Computed values

Compound & Case & Functional & Remark & Result \\
\hline
Mo(110) surface with a 1/2 ML (2×1) oxygen overlayer in threefold sites & C atom (bonded to 3 H and N; one of 4 alike) of intact adsorbed SiMe2(NMe2)2, surface coverage 0.89 nm⁻² & r2SCAN+rVV10 & - & bond length C-H 1.09 Å; bond length C-N 1.48 Å; height above the adsorbate-free surface's top heavy atom 1.8 Å \\
gaseous acetylene (C2H2) & C atom (bonded to H and C; one of 2 alike), isolated-molecule calculation & r2SCAN+rVV10 & - & bond length C-H 1.06 Å; bond length C-C 1.20 Å \\
bare Cu(111) & C atom (in C8H8O2Ru; bonded to H, 2 C and Ru; one of 4 alike) of reacted tricarbonyl(1,3-cyclohexadiene)ruthenium (split into C8H8O2Ru (on Cu) and CO (on Cu)), coverage 1.14 per nm² & r2SCAN+rVV10 & other products may be lower & bond length C-H 1.09 Å; shortest bond length C-C 1.42 Å; longest bond length C-C 1.51 Å; bond length C-Ru 2.31 Å; height above the adsorbate-free surface's top heavy atom 3.0 Å \\
clean Si(100)-p(2×2) with buckled dimers & C atom (bonded to H and 2 C; one of 2 alike) of intact adsorbed benzotriazole, surface coverage 0.85 nm⁻² & r2SCAN+rVV10 & - & bond length C-H 1.08 Å; shortest bond length C-C 1.36 Å; longest bond length C-C 1.43 Å; height above the adsorbate-free surface's top heavy atom 3.3 Å \\
α-cristobalite SiO2(101) with 4.9 single silanols per nm² & C atom (in C3H8Si; bonded to 2 H and Si) of the adsorbed product of the step O-SiMe3* + H → O-SiMe2(CH2)* + H2 (earlier: SiMe3(NMe2) binds at O-H and loses NMe2 as HNMe2), coverage 0.61 per nm² & r2SCAN+rVV10 & the product may have lower forms & bond length C-H 1.09 Å; bond length C-Si 1.85 Å; height above the adsorbate-free surface's top heavy atom 2.0 Å \\
(2×1)-reconstructed Si0.5Ge0.5(100) with each dimer atom capped by a single H & C atom (in C12H15Ru; bonded to H and 2 C; one of 3 alike) of reacted (benzene)(1,3-cyclohexadiene)ruthenium (turned into C12H15Ru (with H from the slab, on Si)), surface coverage 0.82 nm⁻² & r2SCAN+rVV10 & one random arrangement of the alloy; other products may be lower & bond length C-H 1.08 Å; shortest bond length C-C 1.39 Å; longest bond length C-C 1.40 Å; height above the adsorbate-free surface's top heavy atom 4.1 Å \\
bare CoSi2(111), ending in a Si-Co-Si trilayer & C atom (in C8H21N2Si; bonded to 3 H and C; one of 4 alike) of reacted SiH2(NEt2)2 (split into C8H21N2Si (on Co and Si) and H (on Co)), coverage 0.91 per nm² & r2SCAN+rVV10 & other products may be lower & bond length C-H 1.09 Å; bond length C-C 1.52 Å; height above the adsorbate-free surface's top heavy atom 3.2 Å \\
pristine iridium (111) substrate & C atom (bonded to H, O and 2 C) of intact adsorbed AlMe2(OiPr), surface coverage 0.98 nm⁻² & r2SCAN+rVV10 & partly dissociated, with a bond stretched by over 18% & bond length C-H 1.11 Å; bond length C-O 1.44 Å; bond length C-C 1.51 Å; height above the adsorbate-free surface's top heavy atom 3.0 Å \\
bare monoclinic ZrO2(-111) & C atom (bonded to H, O and 2 C) of intact adsorbed iPrOH, coverage 0.75 per nm² & r2SCAN+rVV10 & - & bond length C-H 1.10 Å; bond length C-O 1.44 Å; bond length C-C 1.51 Å; height above the adsorbate-free surface's top heavy atom 1.9 Å \\
O-precovered Ru(0001) (0.25 ML, hcp sites, 2×2) & C atom (bonded to H, 2 C and Ru; one of 4 alike) of intact adsorbed tricarbonyl(1,3-cyclohexadiene)ruthenium, surface coverage 0.99 nm⁻² & r2SCAN+rVV10 & - & bond length C-H 1.09 Å; shortest bond length C-C 1.42 Å; longest bond length C-C 1.51 Å; bond length C-Ru 2.24 Å; height above the adsorbate-free surface's top heavy atom 3.0 Å \\
bare, unpassivated amorphous InGaZnO4 & C atom (in C2H5; bonded to 3 H and C) of reacted GaEt3 (split into C4H10Ga (on O) and C2H5 (on Ga)), surface coverage 0.86 nm⁻² & r2SCAN+rVV10 & one small patch, and a learned potential made the glass; other products may be lower & bond length C-H 1.09 Å; bond length C-C 1.53 Å; height above the adsorbate-free surface's top heavy atom 0.3 Å \\
Si3N4(10-10) (β phase, NH2: 4.5 nm⁻², NH: 4.5 nm⁻²) & C atom (in C3H9Si; bonded to 3 H and Si; one of 3 alike) of the adsorbed product of the step N-H* + SiMe3(NMe2) → N-SiMe3* + HNMe2, surface coverage 0.76 nm⁻² & r2SCAN+rVV10 & the product may have lower forms & bond length C-H 1.09 Å; bond length C-Si 1.87 Å; height above the adsorbate-free surface's top heavy atom 0.9 Å \\
bare, unpassivated (110) RuAl & C atom (bonded to H, C and S, and to Ru of the surface; one of 2 alike) of intact adsorbed thiophene, surface coverage 1.00 nm⁻² & r2SCAN+rVV10 & at best metastable, as a reacted form is lower & bond length C-H 1.10 Å; bond length C-C 1.52 Å; bond length C-S 1.87 Å; bond length C-Ru (to the surface) 2.15 Å; height above the adsorbate-free surface's top heavy atom 1.8 Å \\
bare, unpassivated (0001) surface of the α polymorph of Al2O3 & C atom (in C4H12NSi; bonded to 3 H and Si; C-Si 1.84 Å) of the adsorbed product of the step SiMe2(NMe2)2 → SiMe2(NMe2)* + NMe2*, surface coverage 0.73 nm⁻² & r2SCAN+rVV10 & the product may have lower forms & bond length C-H 1.09 Å; height above the adsorbate-free surface's top heavy atom 2.6 Å \\
bare Ge(100), with buckled dimers (p(2×2)) & C atom (in C9H24HfN3; bonded to 3 H and C; C-C 1.51 Å; one of 2 alike) of the adsorbed product of the step Hf(NEtMe)4 → Hf(NEtMe)3* + NEtMe*, coverage 0.78 per nm² & r2SCAN+rVV10 & the product may have lower forms & bond length C-H 1.09 Å; height above the adsorbate-free surface's top heavy atom 1.4 Å \\
amorphous HfO2 with 6.7 F per nm² & C atom (in C2H3O2; bonded to 3 H and C) of reacted acetic acid (split into C2H3O2 (on Hf) and H (on O)), coverage 0.84 per nm² & r2SCAN+rVV10 & one small patch, and a learned potential made the glass; the surface is metastable, as it has a lower form; other products may be lower & bond length C-H 1.09 Å; bond length C-C 1.49 Å; height above the adsorbate-free surface's top heavy atom 1.0 Å \\
bare TiN(100) & C atom (bonded to 3 H and O) of intact adsorbed SiMe3(OMe), coverage 0.86 per nm² & r2SCAN+rVV10 & - & bond length C-H 1.09 Å; bond length C-O 1.44 Å; height above the adsorbate-free surface's top heavy atom 2.8 Å \\
clean C54 TiSi2(001) surface & C atom (bonded to H and 2 C; one of 2 alike) of intact adsorbed MgCp2, surface coverage 0.64 nm⁻² & r2SCAN+rVV10 & the thin slab distorts; the surface is metastable, as it has a lower form; partly dissociated, with a bond stretched by over 18% & bond length C-H 1.08 Å; shortest bond length C-C 1.39 Å; longest bond length C-C 1.42 Å; height above the adsorbate-free surface's top heavy atom 3.0 Å \\
pristine tungsten (110) substrate & C atom (in CH3In; bonded to 3 H and In) of reacted InMe3 (split into CH3In (on W) and 2 × CH3 (on W)), surface coverage 0.88 nm⁻² & r2SCAN+rVV10 & other products may be lower & bond length C-H 1.09 Å; bond length C-In 2.15 Å; height above the adsorbate-free surface's top heavy atom 4.4 Å \\
gaseous tris(acetylacetonato)indium (In(acac)3) & C atom (bonded to H and 2 C; one of 3 alike), isolated molecule & r2SCAN+rVV10 & - & bond length C-H 1.08 Å; bond length C-C 1.40 Å \\